r2SCAN predicts that monoclinic ordered Sn0.5Si0.5Se2 (P21/c, monoclinic) (remark: doubtful: it includes the strain energy of another functional's geometry) has a formation energy from the elements of -0.11 eV/atom. r2SCAN gives nitrogen replacing oxygen (NO) (site 1 of 4) in monoclinic CuCdMg4O6 (P2/m, monoclinic) (doped with 16.7% nitrogen) a maximum local spin moment of 0.667 μB. HSE06 gives a (110)-oriented orthorhombic SnTiS4 surface (Imma, orthorhombic) (d_slab = 7.6 Å) a calculated Eg^dir of 1.415 eV. PBEsol predicts that monoclinic Ta2TiMgO8 (P2, monoclinic) has a calculated maximum gap around the Fermi energy of 2.820 eV and a calculated energy gap between occupied and unoccupied states of 2.820 eV.